In experiments on Ga0.8In0.2As (alloy, F-43m), the band gap is 1.13 eV (film, 300 K, direct, epitaxial single crystal on (100) GaAs, n = 1e17 to 1e18 cm-3, electroreflectance). InGa4As5 (Imm2) (-1% biaxial strain in the (001) plane) was studied in AM05 (remark: doubtful: the gap is so narrow that the bands may be crossed or inverted), where its computed smallest direct gap equals 0.138 eV.
Within HSE06@PBE, CsO (Immm, no. 71) is found to have a computed smallest direct gap of 3.292 eV.
PbSrNa2S4 (I-42m, no. 121) was studied in HSE06@PBE, where its computed smallest direct gap equals 2.729 eV.
Measurements on unstrained Ga0.5In0.5P (CuPt-ordered, R3m) find a band gap of 1.85 eV (298 K, ordered alloy, smallest gap observed). CuPt-ordered GaInP2 ((0001) plane strained biaxially by +3%) was studied in HSE06@PBE, where its computed smallest direct gap equals 1.029 eV.